Computed values

With B2GP-PLYP-D3(BJ)//ωB97X-D3(BJ), we obtain for the gas-phase ion-pair formation e⁻ + C2F5CH=CH2 → CF3CF2CHCH⁺ (rearranged) + H⁻ + e⁻ (parent molecule: 3,3,4,4,4-pentafluoro-1-butene) (remark: not checked against measurements) a thermochemical threshold energy at 0 K of 12.66 eV. With RPBE//r²SCAN+rVV10, we obtain for the reaction Ru(EtCp)(NC4H4) → Ru(NC4H4)* + EtCp* (Ru(EtCp)(NC4H4) = (ethylcyclopentadienyl)(pyrrolyl)ruthenium) on bare copper(111) (slab cell with a surface area of 0.88 nm²) (remark: r2SCAN+rVV10 missed its lab check on barriers; a lower, reacted state exists; crowded by its periodic images; the saddle may be that of another motion) an activation barrier (from the adsorbed state) of 3.19 eV. With r²SCAN, we obtain for Ca6Cu2Sn7 in C2/m, No. 12 (relaxed using the r2SCAN functional, b the shortest axis and a the longest) a mean Fermi velocity of 7.55 ×10⁵ m/s. Calculations on SiGe (F-43m) with P on 3.12% of the Ge sites (7.3×10²⁰ cm⁻³) (ordered alloy, periodic array of neutral dopants, at the undoped r2SCAN lattice, no spin-orbit coupling) with LAK on r²SCAN geometries (remark: not checked against measurements) yield a Fermi level above the conduction band edge (undoped host with as many electrons in jellium) of 0.226 eV. Calculations on the product complex of the gas-phase reaction Ru(EtCp)(dmpd) + SiH(NH2)3 → RuH(dmpd) + Si(NH2)3(cyclo[C(CH2CH3)CHCHCHCH]) (singlet; second reactant: a molecular model of a hydride on nitride; surface modeled: silicon nitride; dmpd: 2,4-dimethylpentadienyl) with ωB97X-D3(BJ) yield an entropy at 298 K and 1 bar relative to the separated reactants of -213.9 J/(mol K), a Ru-N distance (additional bond between the two reactants) of 2.17 Å, a Ru-N Mayer bond order (additional bond between the two reactants) of 0.42 and a total Hirshfeld charge on the first reactant's atoms of -0.13 e. With PBE0-D3(BJ)//ωB97X-D3(BJ), we obtain for the gas-phase dissociative ionization e⁻ + GaFBr2 → GaFBr⁺ + Br + 2 e⁻ (remark: not checked against measurements) a thermochemical threshold energy at 0 K of 11.94 eV. With rev-vdW-DF2, we obtain for CH3OH adsorbed on Mo(110) precovered with 2.3 (Cp) per nm² (1.75 nm² cell) (remark: this method missed its lab check on clean surfaces) an adsorption energy (negative if bound) of -0.74 eV. With ωB97M-V//ωB97X-D3(BJ), we obtain for the gas-phase dissociation GeMe3Et⁺ → GeMe3⁺ + C2H5 (remark: not checked against measurements) a dissociation energy at 0 K of 1.00 eV. With HSE06 (relaxed in HSE06), we obtain for interstitial O in amorphous InGaZnO4 (cooled at 3 K/ps) (at a site where it rests at charge 0 as a peroxide ion, with O bonded to Ga at 1.89 Å, In at 2.19 Å, and O bonded to Zn at 1.96 Å, In at 2.25 Å, Ga at 2.33 Å) (remark: a learned potential made the glass; not checked against measurements, and a related check on crystals missed; one site in one model) an effective correlation energy U of -0.72 eV. With r²SCAN, we obtain for a Ga atom (bonded to 4 O; 3.37 Å from the defect) at interstitial H (charge +1; as a hydroxyl; nearest metals Zn at 2.4 Å, In at 2.7 Å, In at 2.7 Å, In at 2.7 Å and Ga at 3.4 Å) in amorphous In-Ga-Zn oxide (In:Ga:Zn = 3:1:2) (remark: not checked against measurements; a learned potential made the glass; without the cell's charged background, about 0.2 eV higher per unit of positive charge; with the core hole its sign may differ) an initial-state Ga 1s binding-energy shift (relative to its element's mean in the defect-free film) of 0.09 eV and an initial-state Ga 1s binding-energy shift (relative to the same atom without the defect) of 0.15 eV. Calculations on an Au monomer on bare GaN(10-10) (no reaction with the surface) with PBEsol (remark: the same calculation in r2SCAN+rVV10 missed its lab check) yield a binding energy against the free atom (positive if bound) of 2.11 eV. Calculations on acetone adsorbed on amorphous SiO2 with 4.1 F per nm² (non-dissociative adsorption, θ = 0.69 nm⁻²) with HSE06-D3//r²SCAN+rVV10 (remark: not checked against measurements; one small patch, and a learned potential made the glass; the surface is metastable, as it has a lower form; at best metastable, as a reacted form is lower in r2SCAN+rVV10) yield an adsorption energy (negative if bound) of -0.63 eV. Calculations on [FeCl5(H2O)]²⁻(aq) (spin-5/2 octahedral complex) with ωB97M-V/SMD//B3LYP-D4 with no outer waters yield a lowest Wiberg bond order from Fe to Cl of 0.33, a highest Wiberg bond order from Fe to Cl of 0.47 and a Wiberg bond order from Fe to water of 0.12. Calculations on a substitutional Hf impurity at the In site in zinc-blende indium arsenide in F-43m, No. 216 (charge state +1, free-carrier scattering neglected, defect concentration 1 × 10²⁰ cm⁻³, T = 300 K, RTA) with HSE06 (partly with r²SCAN force constants) + T-matrix and Boltzmann transport (remark: the same calculation in r2SCAN missed its lab check on dopants that give free carriers; the defect's scattering is probably a little low) yield a phonon frequency (below which 50% of the heat is carried) of 1.0 THz and a phonon mean free path (below which 50% of the heat is carried) of 340 nm. Calculations on an O atom (bonded to 2 Si at 1.61 to 1.67 Å with an angle of 125°; 2.3 Å from the defect's centre; 0.8 Å into the amorphous Si3N4 from the interface) at a Si dangling bond (backed by two N and one O) with added Cl (charge 0; 0.1 Å into the amorphous SiO2 from the interface) in a stack of SiO2 over Si3N4 with HSE06 ΔSCF (remark: atoms' shifts narrowly missed their lab check; one small model of the interface) yield a core-level O 1s binding-energy shift (relative to the same atom without the defect) of 0.30 eV. With DD-r²SCAN, we obtain for an oxygen–hafnium divacancy in HfO2 (hafnium oxide) in Pca21, No. 29 (ground-state configuration in each charge state) (remark: a doubtful electronic state; not checked against measurements) a relaxation volume (charge -3, Fermi level at the valence band top) of 7.1 Å³ and a relaxation volume (charge -3, Fermi level at the conduction band bottom) of 1.6 Å³. Calculations on tetrakis(dimethylamido)hafnium adsorbed on 4H-SiC(0001) surface with one OH group bonded to each topmost Si (0.98 nm² supercell, gas pressure 10 Pa) with transition-state theory on rev-vdW-DF2//r²SCAN+rVV10 (remark: not checked against measurements; on the hexagonally stacked one of this polytype's two terraces) yield a log10 of the equilibrium fractional coverage by the intact molecule, ignoring reactions (250 °C) of -12.2. Calculations on the 13 O atoms (those within 4 Å of the defect) at interstitial H (charge -1; as H on metal; nearest metals In at 1.8 Å, Zn at 1.9 Å, In at 2.5 Å, In at 2.8 Å and Zn at 2.8 Å) in amorphous indium-zinc oxide (1:1 In:Zn) with r²SCAN (remark: not checked against measurements; a learned potential made the glass; usually not the lowest form at this charge; without the cell's charged background, about 0.2 eV higher per unit of positive charge) yield a mean initial-state O 1s binding-energy shift (relative to the same atoms without the defect) of -0.09 eV. Calculations on the gas-phase dissociative electron attachment e⁻ + HfMeF2 → HfMeF⁻ + F with CCSD(T)//ωB97X-D3(BJ) (remark: not checked against measurements) yield a thermochemical threshold energy at 0 K of 6.16 eV. With r²SCAN, we obtain for Mg/Hf co-substituted wurtzite GaN with cation-site fractions of 4.17% Mg and 4.17% Hf (zero external stress, random alloy modelled by one Ga44Mg2Hf2N48 SQS) (remark: the same calculation in r2SCAN+rVV10 missed its lab check) an optical permittivity perpendicular to c of 5.42 and an optical permittivity along c of 5.59. With LAK on r²SCAN geometries, we obtain for an O atom (bonded to 2 In and 1 Zn; to 2 In and 2 Zn without the defect; 1.34 Å from the defect) at interstitial H (charge -1; as a hydroxyl; nearest metals Zn at 2.3 Å, Zn at 2.4 Å, Zn at 2.5 Å, In at 2.5 Å and Zn at 2.7 Å) in a-In–Ga–Zn–O with cation ratio In:Ga:Zn = 2:1:3 (remark: such values missed their lab check; a learned potential made the glass; it may ionize in a larger cell; metals trap two of the electrons, and in HSE06 such forms are almost never as stable as charge +1; includes a lasting rearrangement of the glass) a quadrupole coupling C_Q of ¹⁷O of 3.33 MHz. Calculations on MoO2Cl2 adsorbed on a full inhibitor layer of trichloro(propyl)silane (bound by Si(nPr)Cl3 + H* → SiC3H7Cl2* + HCl; 2.6 per nm²) on amorphous Si3N4 with 4.3 NH2 and 4.3 NH per nm² (1.16 nm² cell) with r²SCAN+rVV10 (remark: one patch of a glass that a learned potential made; the slab has a lower form) yield a shortest distance from the molecule's Mo to an inhibitor's Cl of 3.39 Å, a height of the precursor's Mo above the undisturbed layer's top heavy atom of -0.5 Å and a net Bader charge of the adsorbed molecule of -0.02 e. With r²SCAN+rVV10//rev-vdW-DF2, we obtain for the reaction Ru(PhEt)(chd)* → Ru(cyclo[C(CH2CH2)CHCHCHCHCH])(chd)* + H* on Ru(10-15) (PhEt: ethylbenzene, chd: 1,3-cyclohexadiene) (remark: this method puts whole depositions too far uphill; a bond is so stretched that an adsorbate may be little more than its pieces) a reaction energy (each species adsorbed separately) of 0.00 eV. Calculations on HCOO* on F-precovered Ir(111), 13.6 F nm⁻² (lateral cell area: 1.03 nm²) with r²SCAN+rVV10//rev-vdW-DF2 (remark: the same calculation in rev-vdW-DF2 missed its lab check on clean surfaces) yield a formation energy (against H2O(g), CH4(g) and H2(g)) of 0.35 eV and a change in adsorption energy from the clean surface (positive if weaker) of -0.78 eV.